DFT results

Compound	System	Theory	TS bond distance C-Ge, shorter of the two bonds formed in the reaction [angstrom]	TS bond distance C-Ge, longer of the two bonds formed in the reaction [angstrom]	Lower-bound estimate of the transition structure's imaginary frequency [cm-1]
otherwise Cl-covered Ge(001)-2×1	reaction C2H2(g) → C2H2* (addition to dangling bonds; one C atom bonds to each site) at the two atoms of one dimer (bare Ge and bare Ge), 2.56 nm² cell	r2SCAN+rVV10	2.10	2.98	175